In$_3$GaO$_6$ (space group Ia$\bar{3}$, no. 206), tin-on-indium substitution (SnIn) by DFT-HSE06 (remark: further charges may be stable) => transition level above valence band (+1/0) 2.72 eV, transition level below conduction band (+1/0) 0.02 eV
alpha-quartz SiO$_2$, interstitial fluorine atom (F$_{\mathrm{i}}$) by PBE0 (remark: F_i can rearrange into a lower defect) => transition level above valence band (0/-1) 2.44 eV
RuIrO$_4$ (space group I4$_1$md, no. 109) by DFT-r2SCAN => net magnetic moment 0.00 μB per atom
K$_4$Er$_3$ScO$_8$ (space group R$\bar{3}$m, no. 166), barium-on-potassium substitution (BaK), crystallographic site 9e at (0.5, 0, 0), synthesis conditions most favoring the defect by r2SCAN with HSE06 band edges (remark: further charges may be stable) => formation energy with Fermi level in mid gap -0.28 eV